We ran HISS on the Cs2MnF2Cl4 (100) surface [I4/mmm] (13.8 Å film) and found that its largest local magnetic moment (spin contribution) is 2.913 μB.
When HfTi2C2N [I4mm] is calculated with SevenNet-l3i5 (machine-learned potential), the bulk modulus B is 237 GPa.
We ran BEEF-vdW on ZrMn6AlInSn4 [P-6m2] (remark: doubtful: it includes the strain energy of another functional's geometry) and found that its E_f is -0.1 eV/atom.
When cadmium on the aluminum site (CdAl) in NbCo3Al2 [P4/mmm] (1 in 8) is calculated with OFR2 (remark: doubtful: it includes the strain energy of another functional's geometry), the substitutional energy is 2.8 eV.
We ran PET-OMAD-S (machine-learned potential) on Ta2MoZnGa [Pmc21] and found that its E_f is -0.1 eV/atom.
We ran hybrid DFT (HSE06) on the Na2Li2SrP2 (11-20) surface [R-3m] (8.8 Å film) and found that its valence band maximum below the vacuum level is 3.8 eV.
We ran BEEF-vdW on As substituting for Ge (next to 2 Ir and 2 Ni) in La2Ni3IrGe4 [Cmm2] (1 in 12) and found that its DOS near EF (about ±0.4 eV) is 0.676 states/eV per atom.
We ran DFT (PBEsol) on nitrogen on the oxygen site (NO) (next to 2 Hf and 1 W) in Hf2WTiO8 [C2] (1 in 24) and found that its DOS near EF (about ±0.4 eV) is 0.405 states/eV per atom, its spin polarisation in the vicinity of the Fermi level is 38.00 %, its total magnetic moment per cell is 2.964 μB and its largest local magnetic moment (spin contribution) is 0.593 μB.
When TiMoCo6 [Pmm2] is calculated with DFT (r2SCAN) (remark: doubtful), the cell volume per atom is 12 A^3/atom.
When Nb2SnO6 [C2/c] is calculated with DFT (r2SCAN), the E_f is -2.6 eV/atom.
When bismuth on the silicon site (BiSi) in cubic BaSi2 (1 in 32) is calculated with DFT (PBEsol) (remark: doubtful: the moment doesn't fit the electron count, so bands are partly filled on this k-mesh), the total magnetic moment per cell is 0.725 μB and the largest local magnetic moment (spin contribution) is 0.033 μB.
We ran SevenNet-0 (machine-learned potential) on In substituting for Ge in GeS2 [I-42d] (1 in 16) and found that its substitutional energy is 0.3 eV.
When Nb3MoRu2 [Cmmm] is calculated with HISS, the computed band gap Eg is 0.0 eV.
In experiments on undoped GaP (zincblende, F-43m), the band gap is 2.27 eV (300 K). When bismuth on the phosphorus site (BiP) in GaP (6.25% Bi) is calculated with HISS+SOC, the computed largest eigenvalue gap in the neighborhood of the Fermi level is 1.891 eV and the computed energy of the lowest unoccupied state relative to the highest occupied state is 1.891 eV.
When a two-dimensional structure of SbSe2 [C2/m] (4 layers) is calculated with r2SCAN+D3(BJ), the energy of cleavage is 0.4 J/m2.
When a neutral chromium vacancy defect (VCr) in CrSeBr [P3m1] (27-atom cell) is calculated with DFT (LDA) (remark: doubtful), the total magnetic moment per cell is 21 μB and the largest local magnetic moment (spin contribution) is 3.344 μB.
We ran r2SCAN0 on BaSr3Cd4Sb4Br4 [Pm] and found that its computed band gap Eg is 1.8 eV.
We ran DFT (r2SCAN) on Sc2Co2Si [Immm] and found that its E_f is -0.5 eV/atom.
We ran DFT (LDA) on nickel on the gold site (NiAu) (9-fold site) in Sr3Mg4Au4 [Immm] (1 in 12) and found that its DOS near EF (about ±0.4 eV) is 0.482 states/eV per atom.
We ran DFT (r2SCAN) on a neutral fluorine vacancy defect (VF) (site 1 of 4) in InNH5OF4 [P-1] (24-atom cell) and found that its total magnetic moment per cell is 1 μB and its largest local magnetic moment (spin contribution) is 0.359 μB.
We ran vdW-DF on rhodium on the magnesium site (RhMg) in MgO2 [Pa-3] (1 in 8) and found that its total magnetic moment per cell is 1 μB and its largest local magnetic moment (spin contribution) is 0.460 μB.
We ran rVV10 on a neutral selenium antisite on the tellurium site (SeTe) in ordered MoSe1.5Te0.5 [Pm] (24-atom cell) and found that its DOS near EF (about ±0.4 eV) is 0.343 states/eV per atom.
We ran hybrid DFT (HSE06) on scandium on the copper site (ScCu) in stannite Cu2CdSiTe4 (1 in 8) (remark: doubtful: the moment doesn't fit the electron count, so bands are partly filled on this k-mesh) and found that its computed largest eigenvalue gap in the neighborhood of the Fermi level is 0.742 eV, its computed energy of the lowest unoccupied state relative to the highest occupied state is 0.000 eV, its total magnetic moment per cell is 1.002 μB and its largest local magnetic moment (spin contribution) is 0.493 μB.
We ran r2SCAN+D3(BJ) on a neutral gallium antisite on the selenium site (GaSe) (site 5 of 8) in InGa3Al4Se8 [P3m1] (48-atom cell, from the pure elements) and found that its defect formation enthalpy ΔHf is 3.2 eV.
When ordered Ge0.5Si0.5O2 [Pmmm] is calculated with LAK (remark: doubtful: it includes the strain energy of another functional's geometry), the E_f is -2.3 eV/atom.
We ran TM on the Fe2Co2Al (0001) surface [R-3m] (12.3 Å film) and found that its work function is 4.2 eV.
When AlIn2GaN4 [I-4] is calculated with r2SCANh (remark: doubtful: it includes the strain energy of another functional's geometry), the energy of mixing ΔE_mix (reference states: In3GaN4 and Al3GaN4, both in space group I-42m) is 6.472 meV atom⁻¹.
When Cu substituting for B in cubic BAs [F-43m] (1 in 27) is calculated with PET-OMat-S (machine-learned potential), the substitutional energy is 1.8 eV.
We ran DFT (PBEsol) on iodine on the chlorine site (ICl) (2-fold site) in CsSrCl3 [P4/mbm] (1 in 18) and found that its substitutional energy is 1.0 eV.
When Rh3CoNi12 [P4/mmm] is calculated with HISS (remark: doubtful: the cell isn't fully relaxed), the DOS near EF (about ±0.4 eV) is 0.307 states/eV per atom, the spin polarisation in the vicinity of the Fermi level is -36.49 % and the largest local magnetic moment (spin contribution) is 1.984 μB.
When Pb substituting for Al (next to 4 Co and 4 Fe) in Fe3CoAl4 [P4/mmm] (1 in 16) is calculated with DFT (PBEsol), the unit-cell edge length a is 2.866 Å, the lattice constant c is 11.44 Å, the mean distance between the dopant and its 8 nearest neighbours is 2.561 Å and the relative change in volume per atom is 2.616 %.
When a neutral tellurium vacancy defect (VTe) (site 3 of 3) in Sc5AsTe5 [C2/m] (33-atom cell) is calculated with DFT (r2SCAN), the average nearest-neighbor outward relaxation at the defect site is 0.053 Å and the maximum host-atom displacement is 0.107 Å.